DFT results

Mg6Pd5Sn (Immm) | r²SCAN | calculated E$_{g}$^SOC: 0.00 eV
ZnSnBi$_{2}$ (I-42d) | HSE06 | calculated E$_{g}$^SOC: 0.00 eV
ScHfAu (P4mm) | r²SCAN | calculated E$_{g}$^SOC: 0.00 eV
AgIr2O6 (P-31m) | r²SCAN | calculated E$_{g}$^SOC: 0.00 eV
RhIrPd (P-3m1) | r²SCAN | calculated E$_{g}$^SOC: 0.00 eV
Sc$_{2}$HfSe$_{4}$ (C2/m) | HSE06 | calculated E$_{g}$^SOC: 0.00 eV
Ac$_{2}$SI$_{2}$ (R-3m) | HSE06 | calculated E$_{g}$^SOC: 0.00 eV
Y$_{6}$Ge$_{2}$SiTe$_{3}$ (C2/m) | HSE06 | calculated E$_{g}$^SOC: 0.00 eV